DFT results

When gaseous NiMe2 (name: dimethylnickel) is calculated with CCSD(T)//ωB97X-D3(BJ) (remark: not checked against measurements), the first VDE of the corresponding monoanion is 1.77 eV.

We ran TASK on oxygen vacancy near the a-Al2O3/a-In3GaZn2O8 interface (0.6 Å into the amorphous In3GaZn2O8 from interface 2) (remark: one site in one model; a metastable level in HSE06; the glass itself may hold the carrier; the same calculation in HSE06 missed its lab check) and found that its +1/0 trap level above the valence band edge of amorphous In3GaZn2O8 is 1.15 eV.

We ran r2SCAN+rVV10 on the reaction pyrrole → NC4H4* + H* (by N-H scission, with the H going to the surface's N) on bare TiN(100) slab (1.16 nm² cell) and found that its q_Bader of the reacting Ti atom at the transition state is 1.84 e and its q_Bader of the reacting H atom at the transition state is 0.49 e.

We ran CCSD(T)//ωB97X-D3(BJ) on the gas-phase dissociative electron attachment e⁻ + SiMeBr2 → SiMeBr⁻ + Br (remark: not checked against measurements) and found that its 0 K thermochemical threshold energy is 1.59 eV.

We ran LAK + Landauer transport on interstitial O at the (011) twin boundary of C54-TiSi2 (3.53 solute atoms per nm², with a the shortest axis and c the longest) (remark: the same calculation in r2SCAN missed its lab check on pure metals' clean boundaries) and found that its solute contribution to the specific grain boundary resistance is 0.862 fΩ m², its areal resistance is 1.67 fΩ m², its average reflection probability R is 50.8 % and its ballistic Landauer conductance per unit area is 0.3034 ×10¹⁵ S/m².

We ran a collision-limit estimate on PBE0-D3(BJ) on the gas-phase reaction MoCl4(NH2) → MoCl3(NH2) + Cl (remark: not checked against measurements) and found that its log10 of an upper bound on the high-pressure rate constant in s⁻¹ at 200 °C is -9.2, its log10 of an upper bound on the high-pressure rate constant in s⁻¹ at 300 °C is -4.5 and its log10 of an upper bound on the high-pressure rate constant in s⁻¹ at 400 °C is -1.2.

When an In atom (bonded to 6 O at 2.09 to 2.41 Å) in In2O3 with an amorphous structure (defect-free, quenched sample 1) is calculated with r2SCAN (remark: such values missed their lab check, which had only other elements; a learned potential made the glass), the nuclear quadrupole interaction constant C_Q(¹¹⁵In) is 262 MHz and the ηQ is 0.57.

When an O atom (bonded to 2 In, 1 Ga and 1 Zn at 1.97 to 2.26 Å) in amorphous InGaZnO4 quenched at 3 K/ps (defect-free, quenched sample 1) is calculated with r2SCAN with semicore states (remark: such values missed their lab check; a learned potential made the glass), the electric quadrupole coupling constant C_Q of the O-17 nucleus is 1.67 MHz.

We ran HSE06 on an O atom (bonded to 1 Si at 1.64 Å and 2 Hf at 2.16 to 2.17 Å; 0.1 Å into the amorphous SiO2 from the interface) in a stack of orthorhombic HfO2(100) on amorphous SiO2 (remark: one small model of the interface) and found that its O IAO charge (ground state) is -0.85 e.

When the reaction [C2H3O2]* + Ru(EtCp)2 → EtCp* + [C2H3O2]Ru(EtCp)* (Ru(EtCp)2 = bis(ethylcyclopentadienyl)ruthenium) at a full inhibitor layer of acetic acid (bound by AcOH + OH* → C2H3O2* + H2O; 5.4 per nm²) on amorphous Al2O3 surface with an OH density of 7.2 nm⁻² (1.11 nm² cell) is calculated with rev-vdW-DF2//r2SCAN+rVV10 (remark: not checked against measurements; crowded by its periodic images; from a constrained structure, not a true saddle; one patch of a glass that a learned potential made; the reference layer relaxed to a lower form; the slab has a lower form), the activation energy from the adsorbed state is 5.21 eV.

We ran ωB97M-V//ωB97X-D3(BJ) on the gas-phase unimolecular decomposition of the RhCl2Br cation to RhCl2 + Br⁺ (remark: not checked against measurements; a ground state's spin is unsure) and found that its ΔE_diss(0 K) is 3.12 eV.

We ran a collision-limit estimate on PBE0-D3(BJ) on the gas-phase reaction B(NMe2)2(OH) → B(NMe2)2 + OH (remark: not checked against measurements) and found that its log10 of an upper bound on the high-pressure rate constant in s⁻¹ at 200 °C is -44.2, its log10 of an upper bound on the high-pressure rate constant in s⁻¹ at 300 °C is -33.3 and its log10 of an upper bound on the high-pressure rate constant in s⁻¹ at 400 °C is -25.6.

We ran optB88-vdW//rev-vdW-DF2 on Mo(PF2)(PF3)3* → Mo(PF3)3* + PF2* on Mo(110) (remark: the same calculation in rev-vdW-DF2 missed its lab check) and found that its intrinsic activation energy of the surface step, from the adsorbed reactant is 0.65 eV.

We ran DD-PBE0 + transition-state theory with r2SCAN prefactors on H interstitial in amorphous In-Ga-O (In:Ga = 2:1) (mean over sites) (remark: a learned potential made the glass; not checked against measurements) and found that its lg(k/s⁻¹) of the lowest-barrier H⁺ hop to a different O at 100 °C, charge state +1 is 4.2, its lg(k/s⁻¹) of the lowest-barrier H⁺ hop to a different O at 250 °C, charge state +1 is 6.7 and its lg(k/s⁻¹) of the lowest-barrier H⁺ hop to a different O at 400 °C, charge state +1 is 8.1.

We ran r2SCAN+rVV10 on the reaction BH3(g) → BH2* + H* (dissociative adsorption) at the two atoms of one dimer (bare Si and bare Si) on 2×1-reconstructed clean Si(001) surface at −1.5% biaxial in-plane strain (2.29 nm² cell) (remark: this method missed its lab check on barriers) and found that its activation barrier relative to the adsorbed state is 0.08 eV, its ΔETS with reactants at infinite separation as reference is -2.08 eV and its barrier for the reverse reaction is 0.04 eV.

We ran ωB97M-V/C-PCM//B3LYP-D4 on the aqueous cleavage of the Si-O bond of SiH(SiH3)2-OH (a cluster model of silicon) by HF with H3O⁺ (3 further explicit waters, etchant at 1 mol/L, its parts already together, associative path) (remark: this method missed its lab check) and found that its overall free-energy barrier ΔG‡ (25 °C, largest climb from the reactants or any earlier minimum) is 46.2 kJ/mol and its lg(k/s⁻¹) per bond from Eyring theory at 25 °C and c(preassociated etchant) = 1 mol/L is 4.7.

We ran r2SCAN+rVV10 on wurtzite AlN doped with Ca on 18.8% of cation sites and charge-compensated by vacancies on 6.25% of the N sites (stress-free, one quasi-random Al39Ca9N45 cell) and found that its static dielectric constant perpendicular to c at fixed strain is 9.36 and its static dielectric constant parallel to c at constant strain, ε∥^S is 14.13.

We ran optB88-vdW//rev-vdW-DF2 on the reaction COH* → OH* + C* on Si-terminated hexagonal MoSi2(10-11) (remark: not checked against measurements) and found that its ΔE of reaction with adsorbates at infinite separation is -1.48 eV.

We ran HSE06 on r2SCAN geometries on a Zn atom (bonded to 4 O; 2.89 Å from the defect) at an O vacancy holding two H (charge 0; as two H on metals; the missing O was bonded to 1 In, 1 Ga and 1 Zn; nearest metals Ga at 2.2 Å, Zn at 2.2 Å, In at 2.3 Å, Zn at 3.3 Å and Zn at 3.5 Å) in amorphous In-Ga-Zn oxide (In:Ga:Zn = 1:3:6) (remark: such values missed their lab check; a learned potential made the glass) and found that its ⁶⁷Zn quadrupolar coupling constant C_Q is -14.7 MHz.

When gas-phase H2 activation by Ir(acac) leading to the oxidative addition product IrH2(acac) (acac: acetylacetonate) is calculated with CCSD(T)//ωB97X-D3(BJ) (remark: the same calculation in ωB97M-V missed its lab check on transition metals' reaction enthalpies), the molar reaction enthalpy ΔrH at T = 298 K is -195.9 kJ/mol.

When HCl adsorbed on the bare (100) facet of Ni (coverage 1.04 per nm², reacted: split into Cl (on Ni) and H (on Ni), 1 Cl-H bond opened) is calculated with vdW-DF2 (remark: the same calculation in r2SCAN+rVV10 missed its lab check; other products may be lower), the adsorption energy of the reacted state relative to the gas-phase molecule (negative if exothermic) is -1.45 eV.

When rs-GaN with 25 cation% Ca and 25 cation% Hf (stress-free, one quasi-random Ga24Ca12Hf12N48 cell) is calculated with LDA (remark: the same calculation in r2SCAN+rVV10 missed its lab check), the E − Ewz is 99.8 meV per formula unit.

We ran rev-vdW-DF2 on the fragmentation of surface-bound CH3OH into surface-bound CH3 and OH on the (001) face of beta-Mo2N terminated by molybdenum and nitrogen (remark: this method missed its lab check) and found that its intrinsic activation energy of the surface step, from the adsorbed reactant is 1.29 eV and its energy of the activated complex relative to the reactant in the gas phase is 0.30 eV.

We ran ωB97M-V//ωB97X-D3(BJ) on the gas-phase dissociation AlMe2(OSiH3)⁺ → AlMe(OSiH3)⁺ + CH3 (remark: not checked against measurements) and found that its ΔE_diss(0 K) is 0.85 eV.

We ran PBEsol on C at the Rh/TaN coincidence phase boundary, (111) plane of Rh against the N-terminated (0001) plane of WC-type TaN (one solute atom per 1.00 nm², matched at 16:13 surface cells, rotated by 13.9°, TaN strained by 1.5% and 1.5%) (remark: the same calculation in r2SCAN missed its lab check; an idealized interface, with no sites tried inside the TaN; the fracture surfaces are metastable) and found that its Δ(2γ_int) per solute atom in the Rice-Wang model, solute on the TaN fracture surface (negative = embrittling) is 0.24 eV.

When interstitial F at the coincidence interface of tetragonal WSi2(110) with Ta-terminated WC-type TaN(0001) (one solute atom per 0.71 nm², matched at 4:9 surface cells, rotated by 0.2°, TaN strained by 3.1% and 2.3%) is calculated with r2SCAN (remark: not checked against measurements; an idealized interface, with no sites tried inside the TaN), the lowest segregation energy relative to an interstitial site in bulk WSi2 (negative = favored) is -4.55 eV.

When an O atom (bonded to 3 Ga; 2.50 Å from the defect) at interstitial H (charge +1; as a hydroxyl; nearest metals Ga at 2.2 Å, Ga at 2.3 Å, Ga at 2.6 Å, Ga at 2.9 Å and Ga at 2.9 Å) in Ga2O3 with an amorphous structure is calculated with LAK on r2SCAN geometries (remark: such values missed their lab check; a learned potential made the glass; includes a lasting rearrangement of the glass), the electric quadrupole coupling constant C_Q of the O-17 nucleus is 5.24 MHz.

We ran PBE0-D3(BJ)//ωB97X-D3(BJ) on gaseous IrCl2Br2 (name: dibromodichloroiridium) (remark: not checked against measurements) and found that its first VDE of the corresponding monoanion is 4.45 eV.

When the gas-phase unimolecular decomposition of the C6F6 cation to C6F5 + F⁺ (parent molecule: hexafluorobenzene) is calculated with ωB97M-V//ωB97X-D3(BJ) (remark: not checked against measurements), the ΔE_diss(0 K) is 13.06 eV.

We ran PBE0-D3(BJ)//ωB97X-D3(BJ) on the gas-phase dissociative electron attachment e⁻ + MgMeCl → MgMe⁻ + Cl (remark: not checked against measurements) and found that its 0 K thermochemical threshold energy is 3.95 eV.

We ran r2SCAN-D4//ωB97X-D3(BJ) on the gas-phase dissociative ionization e⁻ + MoO2(OiPr) → MoO2⁺ + OiPr + 2 e⁻ (remark: not checked against measurements) and found that its 0 K thermochemical threshold energy is 13.14 eV.

When monoclinic P21/c Hf0.5Zr0.5O2 with 3.12% cation-site Ba doping and 1.56% of O sites vacant for charge compensation (clamped to the polar phase's (111) plane at +2% biaxial strain, in its own lowest orientation, one quasi-random Zr16Hf15BaO63 cell) is calculated with r2SCAN (remark: not checked against measurements), the shortest pseudocubic lattice parameter is 4.981 Å, the middle pseudocubic lattice parameter is 5.160 Å and the longest pseudocubic lattice constant is 5.341 Å.